First-principles data

formula, system, theory, remark, result
Ge(111) with a single hydrogen atom chemisorbed on each first-layer germanium atom, "etch step (*Ge)SiHCl2 + H2O(g) → *GeH + SiHCl2(OH)(g) (H2O breaking the last Si-Ge back bond), 1.25 nm² cell", transition-state theory on rev-vdW-DF2//r²SCAN+rVV10, r2SCAN+rVV10 missed its lab check on barriers, log10(r/s⁻¹) for barrier crossing per vacant site from the gas at 1 Torr and 25 °C -15.2; log10(r/s⁻¹) for barrier crossing per vacant site from the gas at 1 Torr and 250 °C -7.8; log10(r/s⁻¹) for barrier crossing per vacant site from the gas at 1 Torr and 600 °C -3.8; log10(k/s⁻¹) for barrier crossing from the adsorbed state at 25 °C -9.1; log10(k/s⁻¹) for barrier crossing from the adsorbed state at 250 °C -0.8
"a-Si₂N₂O slab carrying 1.7 NH₂, 3.4 OH and 3.4 NH per nm² of surface", "etch step (*O)SiF3 + HCl(g) → *OH + SiClF3(g) (HCl breaking the last Si-O back bond; once the site has reacted with 2 HF; the site also has a dative bond to *NH2), at the Si that starts bonded to F at 1.64, F at 1.64, F at 1.67, N at 1.75 and O at 1.77 Å, whose 1.77 Å bond breaks, 1.18 nm² cell", transition-state theory on RPBE//r²SCAN+rVV10, "r2SCAN+rVV10 missed its lab check on barriers; a higher saddle may lie on the way; its edge-sharing tetrahedra may be unusually reactive; one patch of a glass that a learned potential made; one site of one small amorphous model; the reference surface relaxed to a lower form; the surface is metastable, as it has a lower form", log10(r/s⁻¹) for barrier crossing per vacant site from the gas at 1 Torr and 25 °C -43.0; log10(r/s⁻¹) for barrier crossing per vacant site from the gas at 1 Torr and 250 °C -23.6; log10(r/s⁻¹) for barrier crossing per vacant site from the gas at 1 Torr and 600 °C -13.2
4H-SiC(0001) with 1 ML H (one per top Si), "reaction Si-H* + WF6 → Si-WF5* + HF (ligand exchange on a hydrogen-ended surface), 0.98 nm² cell", transition-state theory on HSE06-D3(BJ)//r²SCAN+rVV10 with a ωB97M-V cluster correction, not checked against measurements; a lower path may exist; on the hexagonally stacked one of this polytype's two terraces, log10(r/s⁻¹) per free site from the gas at 1 Torr and 100 °C -38.9; log10(r/s⁻¹) per free site from the gas at 1 Torr and 200 °C -30.3; log10(r/s⁻¹) per free site from the gas at 1 Torr and 300 °C -24.7; log10(r/s⁻¹) per free site from the gas at 1 Torr and 400 °C -20.7; log10(k/s⁻¹) from the adsorbed state at 100 °C -31.6; log10(k/s⁻¹) from the adsorbed state at 200 °C -22.3
Si(111) terminated with one F per outermost Si atom, "etch step ClF(g) → Cl (on the site's own Si) + F (on the site's own Si), with the surface's Si-Si (the named bond) and Si-F parted, and Si-F formed (the first reaction of ClF near the Si-Si back bond of (*Si)3SiF), 1.15 nm² cell", transition-state theory on HSE06-D3(BJ)//r²SCAN+rVV10 with a CCSD(T) cluster correction, r2SCAN+rVV10 missed its lab check on barriers; another bond may react more easily, "log10(rate/s⁻¹) per free site, from the gas at 1 Torr and 25 °C -11.6; log10(rate/s⁻¹) per free site, from the gas at 1 Torr and 250 °C -5.3; log10(rate/s⁻¹) per free site, from the gas at 1 Torr and 600 °C -1.8"